Computed values

We ran r2SCAN+rVV10 on Cd(0001) on Al-ended Nb2AlC(0001) (211 MAX structure) and found that its separation work is 1.82 J m-2, its equilibrium contact angle is 0 ° and its metal–substrate distance is 2.47 angstrom. We ran r2SCAN with HSE06 band edges on Sb on an InAs(110) substrate (remark: this method failed a lab check: a barrier's change between two contacts on one III–V crystal; this method failed a lab check: a barrier's change between two nitrides or other such compounds on Si or Ge) and found that its n-type SBH is -0.54 eV and its p-type SBH is 0.79 eV. When Ag(111) bonded to baddeleyite-structured HfO₂(1̄11) is calculated with r2SCAN+rVV10, the metal–substrate distance is 2.06 angstrom. When the TiSb₂(101) [I4/mcm]/InSb(110) [F4̄3m] interface is calculated with r2SCAN+rVV10, the shortest interatomic distance across the interface is 2.78 angstrom and the dipole potential step across the interface is -0.25 eV. When YH₂ on an InGaAs₂(110) substrate is calculated with r2SCAN with HSE06 band edges (remark: this method failed its lab check), the n-type SBH is -0.12 eV and the p-type SBH is 0.64 eV. When a Ru₃Be/amorphous HfO₂ gate stack is calculated with DFT (r2SCAN) (remark: a learned potential made the glass), the work function of the separated electrode is 4.429 eV and the rigid work of separation is 2.459 J m-2. When the PtSb(101̄0) [P6₃/mmc]/Na₂O(111) [Fm3̄m] interface is calculated with r2SCAN+rVV10, the shortest interatomic distance across the interface is 2.01 angstrom and the dipole potential step across the interface is 2.21 eV. When the BaTiO₃(110) [P4mm]/GaAs(110) [F4̄3m] interface is calculated with r2SCAN+rVV10, the ideal work of separation (W_sep) is 1.16 J m-2, the shortest interatomic distance across the interface is 1.95 angstrom and the dipole potential step across the interface is -1.54 eV.